DFT results

We ran r2SCAN with HSE06's shift on Zn$_{14.6}$In$_{14.2}$Si$_{11.8}$O$_{59.4}$ glass (remark: a learned potential made the glass) and found that its refractive index (633 nm) is 1.870.
We ran r2SCAN meta-GGA on SnAsTeSe glass (atomic ratio Sn:As:Te:Se = 14:5:9:72) (remark: a learned potential made the glass) and found that its static dielectric constant is 11.7.
When Zr$_{20.2}$La$_{8.7}$Ti$_{5.9}$O$_{65.2}$ glass is calculated with r2SCAN with HSE06's shift (remark: a learned potential made the glass), the calculated Tauc band gap is 4.63 eV and the refractive index (633 nm) is 2.161.
We ran r2SCAN meta-GGA on amorphous Hf53Si47 oxide (remark: a learned potential made the glass) and found that its static dielectric constant is 10.9.
We ran r2SCAN with HSE06's shift on amorphous Ga11Se84Te5 (remark: a learned potential made the glass) and found that its refractive index (1550 nm) is 2.875.
We ran r2SCAN+rVV10 on amorphous B53Al40Ge7 oxide (remark: a learned potential made the glass) and found that its ρ is 2.429 g/cm^3, its modulus of elasticity is 60.6 GPa, its average cation coordination number is 3.71, its average bond length is 1.612 Å and its ΔE$_{form}$ is -2.70 eV atom⁻¹.
We ran r2SCAN meta-GGA on Sn$_{21.8}$Ge$_{10.1}$Ga$_{1.7}$O$_{66.4}$ glass (remark: a learned potential made the glass) and found that its static dielectric constant is 13.7.
When GeSbSe glass (atomic ratio Ge:Sb:Se = 25:37:38) is calculated with r2SCAN with HSE06's shift (remark: a learned potential made the glass; this method failed a lab check: Tauc gap, between like materials), the calculated Tauc band gap is 0.466 eV.
We ran r2SCAN meta-GGA on B$_{27.2}$Ca$_{16}$O$_{56.8}$ glass (remark: a learned potential made the glass) and found that its static dielectric constant is 7.76.
When GeTeSe glass (atomic ratio Ge:Te:Se = 30:15:55) is calculated with r2SCAN+rVV10 (remark: a learned potential made the glass), the ρ is 4.400 g/cm^3, the modulus of elasticity is 15.0 GPa, the average coordination number is 2.61, the average bond length is 2.435 Å and the ΔE$_{form}$ is -0.142 eV atom⁻¹.
When AsSe glass (atomic ratio As:Se = 23:77) is calculated with r2SCAN with HSE06's shift (remark: a learned potential made the glass; this method failed a lab check: Tauc gap, between like materials), the calculated Tauc band gap is 1.61 eV.
When amorphous Ge22As19Si14S38.7Te6.3 is calculated with a learned potential, the ρ is 3.225 g/cm^3, the number density is 35.58 atoms/nm³ and the average coordination number is 2.907.
When GeAsSe glass (atomic ratio Ge:As:Se = 32:14:54) is calculated with r2SCAN+rVV10 (remark: a learned potential made the glass), the ρ is 4.450 g/cm^3, the modulus of elasticity is 21.1 GPa, the average coordination number is 2.76, the average bond length is 2.421 Å and the ΔE$_{form}$ is -0.132 eV atom⁻¹.
We ran r2SCAN with HSE06's shift on Al$_{29.8}$Sr$_{12.8}$O$_{57.4}$ glass (remark: a learned potential made the glass) and found that its calculated Tauc band gap is 5.30 eV and its refractive index (633 nm) is 1.681.
We ran r2SCAN meta-GGA on Al$_{21.6}$Si$_{19.9}$O$_{31}$N$_{27.5}$ glass (remark: a learned potential made the glass) and found that its static dielectric constant is 8.08.
We ran r2SCAN meta-GGA on glassy TaSi (atomic ratio Ta:Si = 62:38) (remark: a learned potential made the glass) and found that its ρ is 12.46 g/cm^3, its average coordination number is 12.0, its average bond length is 2.866 Å and its ΔE$_{form}$ is -0.290 eV atom⁻¹.
We ran r2SCAN with HSE06's shift on Al$_{22.8}$La$_{16.5}$Ba$_{5.4}$O$_{37.7}$N$_{17.7}$ glass (remark: a learned potential made the glass) and found that its calculated Tauc band gap is 3.60 eV and its refractive index (633 nm) is 2.050.
When Zn$_{19.7}$Sn$_{14.4}$Ga$_{7}$O$_{58.9}$ glass is calculated with r2SCAN with HSE06's shift (remark: a learned potential made the glass), the refractive index (633 nm) is 2.024.
When Si$_{25.9}$Al$_{12.2}$O$_{45.8}$N$_{16.1}$ glass is calculated with r2SCAN+rVV10 (remark: a learned potential made the glass), the ρ is 2.795 g/cm^3, the modulus of elasticity is 140 GPa, the average cation coordination number is 4.07, the average bond length is 1.714 Å and the ΔE$_{form}$ is -2.47 eV atom⁻¹.
We ran r2SCAN meta-GGA on Hf$_{14.5}$Al$_{12}$Ti$_{8.8}$O$_{64.7}$ glass (remark: a learned potential made the glass) and found that its static dielectric constant is 17.6.
When Ge$_{2}$SeS glass is calculated with r2SCAN with HSE06's shift (remark: a learned potential made the glass; this method failed a lab check: Tauc gap, between like materials), the calculated Tauc band gap is 0.887 eV.
We ran r2SCAN+rVV10 on amorphous Al54Sr46 oxynitride with 21% N (remark: a learned potential made the glass) and found that its ρ is 3.839 g/cm^3, its modulus of elasticity is 91.0 GPa, its average cation coordination number is 5.13, its average bond length is 2.264 Å and its ΔE$_{form}$ is -2.76 eV atom⁻¹.
When SiN:H glass (47 at.% Si, 17 at.% N and 36 at.% H, ρ = 2.160 g/cm³) is calculated with r2SCAN meta-GGA (remark: a learned potential made the glass), the static dielectric constant is 9.15.
We ran r2SCAN+rVV10 on Ti$_{14.9}$Ta$_{12.6}$Ba$_{5.6}$O$_{66.9}$ glass (remark: a learned potential made the glass) and found that its ρ is 5.849 g/cm^3, its modulus of elasticity is 78.8 GPa, its average cation coordination number is 6.12, its average bond length is 2.163 Å and its ΔE$_{form}$ is -3.23 eV atom⁻¹.
When Al$_{33}$Zr$_{5.8}$O$_{61.2}$ glass is calculated with r2SCAN meta-GGA (remark: a learned potential made the glass), the static dielectric constant is 11.0.
When Hf$_{18.9}$Zr$_{10.8}$Lu$_{4.5}$Si$_{3}$O$_{44.6}$N$_{18.2}$ glass is calculated with r2SCAN with HSE06's shift (remark: a learned potential made the glass), the calculated Tauc band gap is 3.62 eV and the refractive index (633 nm) is 2.286.
When Si$_{16.8}$Y$_{12.5}$Al$_{7.3}$O$_{63.4}$ glass is calculated with a learned potential, the ρ is 3.425 g/cm^3, the number density is 73.86 atoms/nm³ and the average cation coordination number is 4.938.
When amorphous Si77B10Al8Mg5 oxide is calculated with r2SCAN meta-GGA (remark: a learned potential made the glass), the static dielectric constant is 4.16.
When amorphous Hf28Zr27Si25Ta20 oxide is calculated with r2SCAN with HSE06's shift (remark: a learned potential made the glass), the calculated Tauc band gap is 5.14 eV and the refractive index (633 nm) is 1.958.
We ran r2SCAN meta-GGA on glassy CoHfB (atomic ratio Co:Hf:B = 70:5:25) (remark: a learned potential made the glass) and found that its ρ is 8.861 g/cm^3, its average coordination number is 11.9, its average bond length is 2.405 Å and its ΔE$_{form}$ is -0.0501 eV atom⁻¹.
When Sn$_{20.8}$In$_{12.8}$Zn$_{2.9}$O$_{63.6}$ glass is calculated with r2SCAN+rVV10 (remark: a learned potential made the glass), the ρ is 6.605 g/cm^3, the modulus of elasticity is 111 GPa, the average cation coordination number is 5.68, the average bond length is 2.094 Å and the ΔE$_{form}$ is -1.75 eV atom⁻¹.
When Si$_{21.4}$B$_{7.3}$Zr$_{5.9}$O$_{65.5}$ glass is calculated with r2SCAN with HSE06's shift (remark: a learned potential made the glass), the calculated Tauc band gap is 5.96 eV and the refractive index (633 nm) is 1.581.